Simulation summary

scalar-relativistic PBE0 run on single gas-phase pair of neutral Pt and Hg atoms, head-on impact, CM-frame energies, lowest electronic state obtained (remark: not checked against measurements) finished: closest-approach distance at 300 eV = 1.041 Å, closest-approach distance at 1000 eV = 0.792 Å, closest-approach distance at 3000 eV = 0.596 Å
scalar-relativistic LDA run on single gas-phase pair of neutral K and Xe atoms, head-on impact, CM-frame energies, lowest electronic state obtained (remark: not checked against measurements) finished: closest-approach distance at 1000 eV = 0.605 Å, closest-approach distance at 3000 eV = 0.4121 Å
scalar-relativistic PBE0 run on single gas-phase pair of neutral C and Y atoms, head-on impact, CM-frame energies, lowest electronic state obtained (remark: not checked against measurements) finished: closest-approach distance at 1000 eV = 0.3952 Å, closest-approach distance at 3000 eV = 0.2485 Å
scalar-relativistic Hartree-Fock run on an isolated pair of neutral Mg and Ge atoms, lowest electronic state found, head-on collision, by centre-of-mass energy (remark: not checked against measurements) finished: closest-approach distance at 1000 eV = 0.4562 Å, closest-approach distance at 3000 eV = 0.302 Å
scalar-relativistic Hartree-Fock run on single gas-phase pair of neutral O and Si atoms, head-on impact, CM-frame energies, lowest electronic state obtained (remark: not checked against measurements) finished: closest-approach distance at 1000 eV = 0.3185 Å, closest-approach distance at 3000 eV = 0.1877 Å
scalar-relativistic CCSD(T) run on single gas-phase pair of neutral S and Br atoms, head-on impact, CM-frame energies, lowest electronic state obtained (remark: not checked against measurements) finished: closest-approach distance at 1000 eV = 0.520 Å
scalar-relativistic MP2 run on single gas-phase pair of neutral C and W atoms, head-on impact, CM-frame energies, lowest electronic state obtained (remark: not checked against measurements; lacks spin-orbit coupling, which matters here) finished: closest-approach distance at 1 eV = 1.316 Å, closest-approach distance at 3 eV = 1.279 Å, closest-approach distance at 10 eV = 1.186 Å, closest-approach distance at 30 eV = 1.039 Å, closest-approach distance at 100 eV = 0.836 Å
scalar-relativistic LDA run on an isolated pair of neutral Co and Cu atoms, lowest electronic state found, head-on collision, by centre-of-mass energy (remark: not checked against measurements) finished: closest-approach distance at 1000 eV = 0.527 Å, closest-approach distance at 3000 eV = 0.3766 Å